cesium rubidium tin bromide CsRbSn2Br6 in No. 155; DFT (PBEsol) (remark: doubtful: the cell and its end members may not have kept one structure); energy of mixing from CsSnBr3 and RbSnBr3 in the R-3c structure: 1.037 meV/atom